Simulation summary

Within optB86b-vdW, neutral antisite Co on the Rh sublattice (Co_Rh) (site 2 of 2) in Al₄CoRh₂ in P4/mmm (28-atom simulation cell, with respect to the elemental phases) (remark: doubtful: it includes the strain energy of another functional's geometry) is found to have a formation energy E_f of 0.89 eV. A neutral S vacancy defect (Vac_S) (3-fold site) in S₄SiSr₂ in Ama2 (28-atom simulation cell, with respect to the elemental phases) was studied in DFT-r2SCAN, where its formation energy E_f equals 3.28 eV. Neutral antisite In on the Y sublattice (In_Y) (site 2 of 2) in In₃Y in C2/m (In-rich case, periodic cell with 36 atoms) was studied in DFT-PBEsol, where its formation energy E_f equals 0.51 eV. Within DFT-r2SCAN, a neutral Hf vacancy defect (Vac_Hf) in Al₄HfNi₂Zn in I4/mmm (32-atom simulation cell, with respect to the elemental phases) is found to have a formation energy E_f of 2.72 eV. Within DFT-PBEsol, a neutral La interstitial in La3Ru2Zn9 in C2/m (28-atom cell, from the pure elements) is found to have a formation energy E_f of 1.98 eV. A neutral Hf vacancy defect (Vac_Hf) (site 3 of 3) in a sheet of ordered Hf₀.₇₅Zr₀.₂₅S₀.₅Se₁.₅ (36-atom simulation cell, with respect to the elemental phases) was studied in DFT-r2SCAN, where its formation energy E_f equals 6.89 eV. Within DFT-r2SCAN, neutral antisite Sn on the Ca sublattice (Sn_Ca) in Ca₆OSn₂ in P-3m1 (27-atom simulation cell, with respect to the elemental phases) is found to have a formation energy E_f of 0.61 eV. Within DFT-r2SCAN, neutral antisite Ag on the Ta sublattice (Ag_Ta) in AgAl₃Ta₂ in P6₃/mmc (36-atom simulation cell, with respect to the elemental phases) is found to have a formation energy E_f of 2.24 eV.